First-principles data

crystal, symmetry, case, method, result
triclinic C₁₂H₁₀Cl₂HgN₂O₄, P-1, -, r2SCAN+rVV10, vibrational entropy (50 K) 62 J/(mol K)
rhombohedral CdInSbSe, R3m, -, r2SCAN+rVV10, "rms displacement at 298 K (Se, c) 0.130 Å; rms displacement at 298 K (Se, perpendicular to c) 0.128 Å"
La3AsS6, Cmc21, -, r2SCAN + spin-orbit coupling, undoped carriers of each sign (900 K) 1e+15 per cm³
orthorhombic La₃Au₂Zn₃, Cmcm, -, r²SCAN, field gradient Vzz (Au) 33.1 ×10²¹ V/m²; field gradient's asymmetry (Au) 0.48; quadrupole coupling size (Au) 438 MHz; highest NQR line (Au) 227 MHz
VFePt, Cmcm, -, r²SCAN, field gradient Vzz (Pt) 5.44 ×10²¹ V/m²; field gradient's asymmetry (Pt) 0.12
cristobalite-type BAsO4, I-4, "interstitial O, in the growth that favours it most", r2SCAN with HSE06 band edges, formation energy with Fermi level at valence band top (charge +3) -0.16 eV; formation energy with Fermi level at valence band top (charge +2) 0.40 eV
monoclinic Cs₆Cl₅, C2/m, -, r2SCAN+rVV10 shifted to the HSE06 gap, calculated onset above band gap 0.19 eV; onset of direct absorption at 10 per μm 0.98 eV; direct absorption at 589 nm 6.7 per μm; efficiency of an ideal solar cell 0.5 μm thick by direct absorption 16.7 %
8H-silicon carbide, -, "neutral silicon vacancy (V_Si), Wyckoff 2b, x = 1/3, y = 2/3, z = 0.75, under silicon-rich conditions", r²SCAN, formation energy 7.55 eV